First-principles data

At the DFT (r2SCAN) level, YMnAlS$_4$ (#74) (300 K) shows a median free path ℓ of the phonons that carry heat of 73 nm, a median group velocity v$_g$ of the heat carriers of 3.0 km/s and a median phonon lifetime (heat-carrying modes) of 21 ps.
At the DFT (r2SCAN) level, Hf2Pt2InBi (I-42d) (at 300 K) shows a median free path ℓ of the phonons that carry heat of 70 nm, a median group velocity v$_g$ of the heat carriers of 2.0 km/s and a median phonon lifetime (heat-carrying modes) of 28 ps.
At the DFT (r2SCAN) level, Ca2MgF6 (P42/mnm) (at 300 K) shows a median free path ℓ of the phonons that carry heat of 7.6 nm, a median group velocity v$_g$ of the heat carriers of 3.0 km/s and a median phonon lifetime (heat-carrying modes) of 2.2 ps.
According to r2SCAN+rVV10, CaSnS$_2$F (#129) (300 K) has a median free path ℓ of the phonons that carry heat of 10 nm, a median group velocity v$_g$ of the heat carriers of 2.6 km/s and a median phonon lifetime (heat-carrying modes) of 3.6 ps.
According to r2SCAN+U, FeB4O7 (P21/m) (at 600 K) has a median free path ℓ of the phonons that carry heat of 6.8 nm, a median group velocity v$_g$ of the heat carriers of 4.4 km/s and a median phonon lifetime (heat-carrying modes) of 1.8 ps.
At the r2SCAN+rVV10 level, La3AlVSe7 (P63) (at 300 K) shows a median free path ℓ of the phonons that carry heat of 30 nm, a median group velocity v$_g$ of the heat carriers of 1.8 km/s and a median phonon lifetime (heat-carrying modes) of 15 ps.
According to r2SCAN+U, MnTe6O13 (R-3) (at 300 K) has a median free path ℓ of the phonons that carry heat of 27 nm, a median group velocity v$_g$ of the heat carriers of 2.2 km/s and a median phonon lifetime (heat-carrying modes) of 11 ps.
At the r2SCAN+rVV10 level, Ba2GaSbS5 (Pnma) (at 300 K) shows a median free path ℓ of the phonons that carry heat of 31 nm, a median group velocity v$_g$ of the heat carriers of 2.0 km/s and a median phonon lifetime (heat-carrying modes) of 13 ps.
At the r2SCAN+rVV10 level, manganese phosphorus triselenide (MnPSe$_3$) (#148) (300 K) shows a median free path ℓ of the phonons that carry heat of 39 nm, a median group velocity v$_g$ of the heat carriers of 2.2 km/s and a median phonon lifetime (heat-carrying modes) of 13 ps.
According to r2SCAN+rVV10, Th3P4-type Th$_3$As$_4$ (300 K) has a median free path ℓ of the phonons that carry heat of 30 nm, a median group velocity v$_g$ of the heat carriers of 2.1 km/s and a median phonon lifetime (heat-carrying modes) of 16 ps.
At the r2SCAN+rVV10 level, MnSbSe$_4$ (#10) (600 K) shows a median free path ℓ of the phonons that carry heat of 17 nm, a median group velocity v$_g$ of the heat carriers of 2.1 km/s and a median phonon lifetime (heat-carrying modes) of 6.4 ps.
At the r2SCAN+rVV10 level, SrCaMgSbAs (#36) (300 K) shows a median free path ℓ of the phonons that carry heat of 28 nm, a median group velocity v$_g$ of the heat carriers of 2.3 km/s and a median phonon lifetime (heat-carrying modes) of 11 ps.